gaseous SiBr(OMe), name: bromo(methoxo)silicon / CCSD(T)//ωB97X-D3(BJ) (remark: not checked against measurements) / vertical ionization potential: 9.54 eV / adiabatic ionization energy (AIE): 9.00 eV / EA (vertical): 0.19 eV / electron affinity (adiabatic): 0.59 eV / vertical electron detachment energy of the anion: 1.05 eV
a shorted capacitor of tetragonal (P4mm) BaTiO3 (001) between TiN(001) electrodes, 16 cation planes thick, ending in TiO2 below and BaO above, rock-salt TiN strained to fit the film, abrupt single-domain model, polarized toward the top interface, planes counted from the interface that the polarization points away from / r2SCAN+rVV10 (remark: not checked against measurements; the electrode is strained by up to 6.1%) / out-of-plane polar off-centering of cations relative to anions in cation plane 1: 0.13 angstrom / out-of-plane polar off-centering of cations relative to anions in cation plane 2: 0.10 angstrom / out-of-plane polar off-centering of cations relative to anions in cation plane 3: 0.13 angstrom / out-of-plane polar off-centering of cations relative to anions in cation plane 4: 0.11 angstrom / out-of-plane polar off-centering of cations relative to anions in cation plane 5: 0.12 angstrom / out-of-plane polar off-centering of cations relative to anions in cation plane 6: 0.10 angstrom
gas-phase dissociation BMe(PH3)⁻ → B(PH3) + CH3⁻ / ωB97M-V//ωB97X-D3(BJ) (remark: not checked against measurements; a ground state's spin is unsure) / 0 K dissociation energy: 3.87 eV
H in place of one Rh atom 2.2 Å below the Rh(111) surface, H sits at the side of the vacancy, whose formation is included / r2SCAN+rVV10 on rescaled rev-vdW-DF2 geometries (remark: the same calculation in rev-vdW-DF2 missed its lab check on pure metals; the slab may have a lower magnetic state) / substitution energy (H taken from gaseous ½ H2, Rh returned to solid Rh): 1.37 eV / segregation energy ΔE_seg referenced to a like site 4.3 Å beneath the surface (negative values favour this site): -0.54 eV
In-Ga-Zn oxide (amorphous, 1:2:1 metal atomic ratio), Ga atom (neighbours O at 1.81, 1.84, 1.86 and 1.89 Å; nearest metal Ga at 3.01 Å; 3.99 Å from the defect) at an O vacancy (charge +1; the missing O was bonded to 3 Ga; nearest metals Ga at 1.7 Å, Ga at 1.9 Å, Ga at 2.6 Å, Ga at 3.4 Å and Zn at 3.4 Å) / LAK on r2SCAN geometries (remark: not checked against measurements; a learned potential made the glass; the isotropic part lacks core polarization; this form is never the stable one in HSE06) / Ga-69 isotropic HFCC: -18.9 MHz / ⁶⁹Ga principal hyperfine coupling (smallest in magnitude): -18.2 MHz / principal ⁶⁹Ga HFCC (middle in magnitude): -19.1 MHz / largest-magnitude principal value of the ⁶⁹Ga hyperfine tensor: -19.5 MHz
gas-phase reaction InCl2(dmae) → InCl2 + dmae, dmae: 2-dimethylaminoethoxo / PBE0-D3(BJ) (remark: not checked against measurements) / bond strength as the dissociation enthalpy at T = 298 K: 357.7 kJ/mol / entropy of reaction at 298 K and 1 bar: 205 J/(mol K)
the gas-phase reaction WF6 + HOSiH2OSiH2OH → W(OSiH2OSiH2OH)F5 + HF, path: proton relay through the neighboring OH; second reactant: a molecular model of a pair of neighbouring silanols; surface modeled: silica / ωB97M-V//ωB97X-D3(BJ) (remark: not checked against measurements; the direct proton transfer may be lower) / activation enthalpy at 298 K relative to the separated reactants on the singlet surface: 46.9 kJ/mol
Ni₃Al (#221), O bound to the Ni vacancy, O with 4 neighboring Ni, incl. vacancy formation, μ_O from H₂O with H₂ released, μ_Ni from pure Ni / RPBE on rescaled r2SCAN geometries (remark: not checked against measurements; run without spin, though r2SCAN would give the crystal moments) / dissolution energy neglecting zero-point vibrations: 2.74 eV / impurity solution energy after r2SCAN zero-point correction: 2.52 eV
Al₂NiSc (#63) / DFT-r2SCAN (remark: not checked against measurements) / AFS (sum of spin-up and spin-down): 19.2 Å⁻² / average carrier speed at the Fermi level: 5.39 ×10⁵ m/s / Fermi-level DOS per atom: 0.400 states/(eV atom)
gas-phase abstraction Ru(cymene)(tmm) + H → Ru(cyclo[C(C(CH3)2)CHCHC(CH3)CHCH])(tmm) + H2, cymene: p-cymene, tmm: trimethylenemethane / ωB97X-D3(BJ) / C–H interatomic distance for the bond that reacts in the first reactant: 1.10 angstrom / Mayer bond order of the first reactant's reacting carbon–hydrogen bond: 0.92 / Ru Hirshfeld charge (first reactant): 0.34 e / net atomic charge on the first reactant's reaction-site C from Hirshfeld population analysis: -0.03 e
one Co atom on free-standing graphene with a single C vacancy / rev-vdW-DF2 on r2SCAN+rVV10 geometries (remark: not checked against measurements; leaving the opening costs more) / energy barrier for passing through the monolayer from the landing site: 2.66 eV
O interstitial in amorphous In-Ga-Zn-O (In:Ga:Zn = 3:1:1), at a site where it rests at charge 0 as a peroxide ion, with O bonded to In at 2.23 Å, In at 2.26 Å, and O bonded to In at 2.08 Å, Ga at 2.14 Å, Fermi level at the conduction band minimum, against ½O2 / DFT-HSE06 (remark: a learned potential made the glass; not checked against measurements, and a related check on crystals missed; a single hole may be bound too weakly; one site in one model) / ΔEf (charge -1): 0.84 eV
gaseous MoO2Me, name: methyldioxomolybdenum / CCSD(T)//ωB97X-D3(BJ) (remark: not checked against measurements) / vertical ionization potential: 8.69 eV / adiabatic ionization energy (AIE): 8.47 eV / EA (vertical): 1.54 eV
electron-impact dissociative attachment of SiCl(NCO) gas forming Si(NCO) and Cl⁻ / r2SCAN-D4//ωB97X-D3(BJ) (remark: not checked against measurements) / thermochemical reaction threshold ΔE(0 K): 0.84 eV
amorphous In-Ga oxide (In:Ga = 2:1), H atom (neighbours Ga at 1.81 Å (which has 5 O), In at 1.83 Å (4 O); nearest O at 2.46 and 2.52 Å) at interstitial H (charge -1; as H on metal; nearest metals Ga at 1.8 Å, In at 1.8 Å, In at 2.9 Å, Ga at 3.0 Å and Ga at 3.3 Å) / DFT-r2SCAN (remark: such values missed their lab check, which had only other elements; a learned potential made the glass; usually not the lowest form at this charge) / C_Q(²H): 0.068 MHz / electric field gradient asymmetry parameter: 0.16
hexagonal CdS, Cu on the Cd site, atoms exchanged with reservoirs of the pure elements / r2SCAN+rVV10 with HSE06 band edges + a polaron self-interaction correction (remark: not checked against measurements) / E_form (EF at midgap): 1.50 eV / ground-state defect charge for EF − EV = Eg/2: 0.00 e
gaseous OsOF⁺, singlet, cation of: fluorooxoosmium / ωB97M-V//ωB97X-D3(BJ) (remark: a ground state's spin is unsure; spin-contaminated) / ΔE_elec(triplet − singlet): 0.11 eV
gaseous Co(MeCp)2, name: bis(methylcyclopentadienyl)cobalt / r2SCAN-D4//ωB97X-D3(BJ) / ΔEel(doublet → quartet): 0.68 eV
gaseous WF2(NH2), name: amidodifluorotungsten / ωB97M-V//ωB97X-D3(BJ) / W 6s AO contribution to the excess-electron MO (optimized anion): 47 % / W 5d AO contribution to the excess-electron MO (optimized anion): 44 % / proportion of the added electron's orbital lying outside the occupied shells of the free atoms at the optimized anion geometry: 7 % / excess-electron orbital RMS radius (optimised anion): 2.2 angstrom
gaseous InBr2, name: indium dibromide / binary-encounter-Bethe (BEB) theory on Hartree-Fock orbitals with an ωB97M-V threshold (remark: not checked against measurements) / electron-impact TICS at 10 eV: 0.154 Å² / electron-impact TICS at 12 eV: 0.685 Å² / electron-impact TICS at 15 eV: 2.82 Å² / electron-impact TICS at 20 eV: 5.89 Å² / electron-impact TICS at 30 eV: 9.20 Å² / electron-impact TICS at 50 eV: 11.6 Å²
Al-doped stepped Mo(321) (one dopant atom on the Mo site 0.7 Å below the surface) / RPBE on rescaled rev-vdW-DF2 geometries (remark: the same calculation in rev-vdW-DF2 missed its lab check on pure metals) / E_sub (Al replacing Mo, solid Al and Mo as references): -1.21 eV / segregation energy ΔE_seg referenced to a like site 4.0 Å beneath the surface (negative values favour this site): -0.71 eV
hydroxylated monoclinic ZrO₂(-111) with 4.5 bridging OH nm⁻², reaction MoOCl4 → MoOCl3* + Cl*, 1.33 nm² periodic slab model / optB88-vdW//r2SCAN+rVV10 (remark: r2SCAN+rVV10 missed its lab check on barriers; includes a rearrangement of the surface) / barrier height measured from the adsorbed state: 0.75 eV
electron-induced heterolytic cleavage GeCl₂I → GeClI⁺ + Cl⁻ in the gas phase / r2SCAN-D4//ωB97X-D3(BJ) (remark: not checked against measurements) / thermochemical reaction threshold ΔE(0 K): 8.00 eV
amorphous SiO2 of ordinary density, built by bond switching, one Ar atom, at one cell's bottleneck, in a ring of 8 Si and 8 O atoms, centred 2.03 Å from the nearest atom of the undisturbed glass, closest contact Ar to O 2.62 Å / r2SCAN+rVV10 (remark: this method missed its lab check on average over such films; the glass is a bond-switching model) / permeation activation energy EP (maximum along the most favorable pathway through the glass, measured from the free gas): 1.21 eV / diffusion energy barrier ΔE_diff (top of the easiest pathway through the glass, with the lowest-energy site as zero): 1.48 eV / zero-point energy correction to the permeation barrier: 0.02 eV
cerium-doped HfO₂, monoclinic P21/c polymorph, 12.5% cation-site doping, in-plane cell vectors of the polar phase's (001) plane scaled by 0% biaxial strain, own orientation of lowest energy, one special quasi-random Hf₂₈Ce₄O₆₄ cell / DFT-PBEsol (remark: not checked against measurements) / minimum pseudocubic lattice parameter: 5.071 angstrom / median of the three pseudocubic lattice parameters: 5.266 angstrom / max(apc, bpc, cpc): 5.313 angstrom
silver cluster containing 5 atoms, supported on tantalum(110), unreacted with the surface / DFT-PBEsol (remark: the same calculation in r2SCAN+rVV10 missed its lab check) / energy of the heaped or upright form less the flat-lying form: 1.10 eV
a-InGaZnO₄ (cooling rate 270 K/ps), O atom (bonded to 3 Ga; 3.95 Å from the defect) at interstitial H (charge -1; as H on metal; nearest metals Ga at 1.6 Å, Zn at 3.0 Å, In at 3.0 Å, Zn at 3.1 Å and Ga at 3.2 Å) / LAK on r2SCAN geometries (remark: such values missed their lab check; a learned potential made the glass; usually not the lowest form at this charge; includes a lasting rearrangement of the glass) / ¹⁷O quadrupolar coupling constant C_Q: -4.03 MHz
solid In2(C2H6NO)2(Me)4 (C2H6NO has SMILES CN(C)[O-]), molecular crystal, space group P21/c, 2 formula units per primitive cell, hypothetical packing copied from the Ga analogue / rev-vdW-DF2 (remark: the real compound may be bridged, and far less volatile) / ρ_calc: 1.867 g cm⁻³ / length of the unique-axis lattice vector: 8.718 angstrom / lowest non-acoustic phonon frequency at the Gamma point: 28 cm-1
sinoite (Si₂N₂O), H interstitial migration, path: the lowest for long-range travel along one line, charge -1 / DFT-PBEsol (remark: a rival form or path lies close; not checked against measurements) / lowest eigenvalue of the saddle-point elastic dipole tensor relative to the orientation-averaged ground state (positive for lattice expansion): -6.7 eV / ΔP2 (ΔP1 ≤ ΔP2 ≤ ΔP3), principal values of the saddle-point elastic dipole minus the orientation-averaged ground-state dipole, positive = expansive: -2.4 eV / largest principal value of the saddle-point elastic dipole tensor relative to the orientationally averaged ground-state dipole tensor (positive for lattice expansion): -0.4 eV
one Bi atom on a substrate-free 1H-TaS₂ single layer with an isolated S vacancy in the upper atomic plane of S / r2SCAN+rVV10 on rev-vdW-DF2 geometries (remark: this method missed its lab check; noisy, as this method makes the sheet falsely magnetic) / E_ads at the most favorable site, referenced to the isolated atom, positive for binding: 2.34 eV / transition-state energy relative to the isolated atom, for passage through the sheet: 2.57 eV / ΔE at the most stable site, relative to an adatom on the defect-free sheet: -0.72 eV / ΔETS for passing through the sheet (ref. adatom on pristine sheet): 4.19 eV
free-standing θ-Al₂O₃(100) slab (C2/m) with 6 cation layers, indexing cell 11.8 × 2.9 × 5.6 Å, surface cell 2×1, H₂O coverage per face: 2 per 33 Å² / one-shot HSE06 on r2SCAN+rVV10 orbitals and geometries (remark: not checked against measurements) / formation energy from bulk corundum (α, R-3c) and free H₂O molecules at 0 K: 60.5 meV per cation / energy of the crystal that it was cut from relative to the bulk α (corundum, R-3c) phase: 45.1 meV per cation
BH₃ on an otherwise clean Ru(0001) surface, molecularly adsorbed at 0.99 per nm² / r2SCAN+rVV10 (remark: this method missed its lab check; counts from the monomer, though the vapour can be largely dimers) / adsorption energy (negative if bound): -3.29 eV